Calculated properties

Crystal & Case & Theory & Remark & Surface energy [J/m^2] \\
\hline
epsilon-iron monosilicide & (001)-oriented surface, d$_{slab}$ = 11.2 Å & MS2 & doubtful: it includes the strain energy of another functional's geometry & 2.9 \\